DFT results

MACE-MPA-0 (machine-learned potential) predicts that CaNi4Ge6 (I-42m) has a shear modulus (Hill average) of 35.59 GPa, a Young's modulus (Hill average) of 95.46 GPa, an elastic constant C11 of 161.7 GPa, an elastic constant C12 of 54.39 GPa, an elastic constant C13 of 73.88 GPa and an elastic constant C33 of 177.4 GPa.